{"formula": "VMoAlGe3", "sg": "Cm, #8", "case": "on the lattice of VMoSiGe3", "xc": "DFT (PBEsol)", "density of states within about 0.4 eV of the Fermi level [states/eV per atom]": 0.504}
{"formula": "vanadium(IV) sulfide (VS2)", "sg": "Fd-3m, #227", "xc": "DFT (PBEsol)", "density of states within about 0.4 eV of the Fermi level [states/eV per atom]": 0.643, "spin polarisation near the Fermi level [%]": 3.60, "largest spin moment on one atom [μB]": 0.195}
{"formula": "Au3Al", "sg": "I4/mcm", "xc": "AM05", "density of states within about 0.4 eV of the Fermi level [states/eV per atom]": 0.259}
{"formula": "FeZn12", "sg": "Im-3, #204", "xc": "DFT (PBEsol)", "density of states within about 0.4 eV of the Fermi level [states/eV per atom]": 0.413, "spin polarisation near the Fermi level [%]": -13.60, "largest spin moment on one atom [μB]": 1.637}
{"formula": "GdSn3", "sg": "P4/mmm, #123", "xc": "DFT (PBEsol)", "density of states within about 0.4 eV of the Fermi level [states/eV per atom]": 0.865, "largest spin moment on one atom [μB]": 6.957}
{"formula": "Ir2CoPt", "sg": "P4mm", "case": "spins parallel", "xc": "DFT (r2SCAN)", "density of states within about 0.4 eV of the Fermi level [states/eV per atom]": 1.012, "spin polarisation near the Fermi level [%]": -17.64, "largest spin moment on one atom [μB]": 2.028}
{"formula": "PtNiAl2", "sg": "Pm-3m, #221", "xc": "MN15-L", "density of states within about 0.4 eV of the Fermi level [states/eV per atom]": 0.373}
{"formula": "elemental gallium (Ga)", "sg": "R-3m, #166", "case": "-1.5% biaxial strain in the (0001) plane", "xc": "DFT (PBEsol)", "density of states within about 0.4 eV of the Fermi level [states/eV per atom]": 0.264, "mean in-plane stress, positive in tension [GPa]": -1.841}
{"formula": "ZrSn2", "sg": "I41/amd", "xc": "DFT (PBEsol)", "density of states within about 0.4 eV of the Fermi level [states/eV per atom]": 0.434}
{"formula": "Ba3Au2Zn2P4", "sg": "P-3m1, #164", "case": "at 2 GPa", "xc": "DFT (r2SCAN)", "density of states within about 0.4 eV of the Fermi level [states/eV per atom]": 0.148}
{"formula": "ordered AgSnSi0.5Ge0.5Se4", "sg": "C2, #5", "case": "-3% biaxial strain in the (010) plane", "xc": "vdW-DF2", "density of states within about 0.4 eV of the Fermi level [states/eV per atom]": 0.367}
{"formula": "La4BiS7", "sg": "P-4m2", "xc": "DFT (PBEsol)", "density of states within about 0.4 eV of the Fermi level [states/eV per atom]": 0.220}
{"formula": "RaIrPtO6", "sg": "P312, #149", "xc": "GAM", "density of states within about 0.4 eV of the Fermi level [states/eV per atom]": 0.357, "spin polarisation near the Fermi level [%]": -11.70, "largest spin moment on one atom [μB]": 1.255}
{"formula": "Ta4IrAg3Al4", "sg": "Amm2", "case": "at 10 GPa", "xc": "DFT (r2SCAN)", "density of states within about 0.4 eV of the Fermi level [states/eV per atom]": 0.496}
{"formula": "CuSbAs", "sg": "P2_13, #198", "case": "at 1 GPa", "xc": "DFT (r2SCAN)", "density of states within about 0.4 eV of the Fermi level [states/eV per atom]": 0.404}
{"formula": "La4ZnAg2Ga", "sg": "R-3m", "case": "R-3m order with 50% unlike pairs", "xc": "DFT (r2SCAN)", "density of states within about 0.4 eV of the Fermi level [states/eV per atom]": 0.924, "energy relative to the R-3m order with 100% unlike pairs [meV/atom]": -9.547}
{"formula": "IrCu11", "sg": "P-62m", "xc": "DFT (PBEsol)", "density of states within about 0.4 eV of the Fermi level [states/eV per atom]": 0.433}
{"formula": "tungsten semicarbide (W2C)", "sg": "Pnma, #62", "xc": "GAM", "density of states within about 0.4 eV of the Fermi level [states/eV per atom]": 0.466}
{"formula": "Ba5Mn5O13", "sg": "P4/m", "xc": "DFT (PBEsol)", "density of states within about 0.4 eV of the Fermi level [states/eV per atom]": 0.147, "spin polarisation near the Fermi level [%]": 93.28, "largest spin moment on one atom [μB]": 3.157}
{"formula": "Sn2Cr3Se8", "sg": "C2/m", "xc": "WC", "density of states within about 0.4 eV of the Fermi level [states/eV per atom]": 0.379, "spin polarisation near the Fermi level [%]": 25.45, "largest spin moment on one atom [μB]": 3.015}
{"formula": "Pd3AgSn2Sb6", "sg": "R-3, #148", "xc": "AM05", "density of states within about 0.4 eV of the Fermi level [states/eV per atom]": 0.508}
{"formula": "V5CrMn6", "sg": "Immm", "xc": "DFT (PBEsol)", "density of states within about 0.4 eV of the Fermi level [states/eV per atom]": 0.706}
{"formula": "LaAg2AlPb", "sg": "P4/mmm, #123", "xc": "DFT (PBEsol)", "density of states within about 0.4 eV of the Fermi level [states/eV per atom]": 0.462}
{"formula": "Mg2Sn5S5Se2", "sg": "R3m, #160", "case": "-1.6% biaxial strain in the (10-10) plane", "xc": "DFT (PBEsol)", "density of states within about 0.4 eV of the Fermi level [states/eV per atom]": 0.078, "energy relative to the unstrained cell [meV/atom]": 3.628, "mean in-plane stress, positive in tension [GPa]": -1.614}